First-principles data

At the r²SCAN+rVV10 level, Pm-3m ScAl3(110) with a P63/mmc NiAs(10-10) overlayer shows a work of separation of 2.23 J/m², a shortest distance across of 2.45 Å and a contact potential of 1.43 eV.